[r2SCAN meta-GGA] Pd2Ag2Zn (I4/mmm): ρ = 10.63 g/cc, mean nearest-neighbour distance = 2.689 angstrom, cell parameter a = 2.931 angstrom, unit-cell parameter c = 17.96 angstrom, mean bond length between the Ag site and its 12 nearest neighbours = 2.882 angstrom